DFT results

| compound | space group | functional | magnetisation [T] | spin polarisation at Fermi level [%] |
|---|---|---|---|---|
| tetragonal Pd12Mn3W | P4/mmm, tetragonal | r²SCAN | 0.70 | -25 |
| tetragonal Cu2Zr3Hf | P4/mmm, tetragonal | r²SCAN | 0.094 | -8 |